## the product complex of the gas-phase ligand exchange Ni(acac)2 + AlH(CH3)2 → NiH(acac) + Al(acac)(CH3)2, triplet; acac: acetylacetonate
ωB97X-D3(BJ) results
remark: a ground state's spin is unsure
entropy at 298 K and 1 bar relative to the separated reactants: -194.2 J/(mol K)

## ligand-transfer intermediate in the gas-phase reaction TiHI$_{3}$ + BH$_{3}$ → TiH$_{2}$I$_{2}$ + BH$_{2}$I, on the singlet surface, new bonds made with the old ones still present
ωB97X-D3(BJ) results
entropy at 298 K and 1 bar relative to the separated reactants: -154.1 J/(mol K)
Ti-B distance (additional bond between the two reactants): 2.22 Å
Ti-B Mayer bond order (additional bond between the two reactants): 0.51
Ti-H distance (additional bond between the two reactants): 1.96 Å
Ti-H Mayer bond order (additional bond between the two reactants): 0.24
total Hirshfeld charge on the first reactant's atoms: 0.10 e

## the reactant complex of the gas-phase oxidative addition IrH(CO)3 + CH3CH2I → IrH(C2H5)I(CO)3, singlet
ωB97X-D3(BJ) results
entropy at 298 K and 1 bar relative to the separated reactants: -162.5 J/(mol K)
total Hirshfeld charge on the first reactant's atoms: -0.21 e

## initial complex formed between WBr5 and CH3SH in the gas phase before protolytic cleavage to W(CH3S)Br4 and HBr, doublet
ωB97X-D3(BJ) results
entropy at 298 K and 1 bar relative to the separated reactants: -171.0 J/(mol K)
total Hirshfeld charge on the first reactant's atoms: -0.26 e
net spin population on the first reactant's atoms: 1.00

## initial complex of GaF$_{3}$ with GeH$_{4}$ on the gas-phase ligand-exchange pathway to GaHF$_{2}$ + GeH$_{3}$F, multiplicity = 1
ωB97X-D3(BJ) results
entropy at 298 K and 1 bar relative to the separated reactants: -108.2 J/(mol K)
Ga-Ge distance (additional bond between the two reactants): 3.01 Å
Ga-Ge Mayer bond order (additional bond between the two reactants): 0.16
total Hirshfeld charge on the first reactant's atoms: -0.24 e

## pre-reaction complex of the gas-phase protolysis Ga(C$_{2}$H$_{5}$)(CH$_{3}$O)$_{2}$ + CH$_{3}$OH → Ga(CH$_{3}$O)$_{3}$ + C$_{2}$H$_{6}$, multiplicity = 1
ωB97X-D3(BJ) results
entropy at 298 K and 1 bar relative to the separated reactants: -161.8 J/(mol K)
total Hirshfeld charge on the first reactant's atoms: -0.20 e

## initial complex formed between AlCl3 and PH3 in the gas phase before protolytic cleavage to Al(PH2)Cl2 and HCl, singlet
ωB97X-D3(BJ) results
entropy at 298 K and 1 bar relative to the separated reactants: -138.1 J/(mol K)
total Hirshfeld charge on the first reactant's atoms: -0.35 e

## complex of WH$_{2}$Br$_{3}$ with AlH$_{2}$Br formed when WHBr$_{4}$ and AlH$_{3}$ exchange ligands in the gas phase, calculated as a doublet
ωB97X-D3(BJ) (ωB97X-V for some structures) results
entropy at 298 K and 1 bar relative to the separated reactants: -145.6 J/(mol K)

## the reactant complex of the gas-phase insertion WH2Cp2 + SiF2 → WH(SiHF2)Cp2, singlet
ωB97X-D3(BJ) results
entropy at 298 K and 1 bar relative to the separated reactants: -159.6 J/(mol K)
total Hirshfeld charge on the first reactant's atoms: 0.30 e

## pre-reaction complex of the gas-phase protolysis TaI$_{5}$ + H$_{2}$O$_{2}$ → Ta(OOH)I$_{4}$ + HI, multiplicity = 1
ωB97X-D3(BJ) results
entropy at 298 K and 1 bar relative to the separated reactants: -155.4 J/(mol K)
total Hirshfeld charge on the first reactant's atoms: -0.11 e

## initial complex of ZrH$_{2}$Cl$_{2}$ with AlH$_{3}$ on the gas-phase ligand-exchange pathway to ZrH$_{3}$Cl + AlH$_{2}$Cl, multiplicity = 1
ωB97X-D3(BJ) results
entropy at 298 K and 1 bar relative to the separated reactants: -150.6 J/(mol K)
Zr-Al distance (additional bond between the two reactants): 2.63 Å
Zr-Al Mayer bond order (additional bond between the two reactants): 0.57
Zr-H distance (additional bond between the two reactants): 2.13 Å
Zr-H Mayer bond order (additional bond between the two reactants): 0.30
H-Al distance (additional bond between the two reactants): 1.65 Å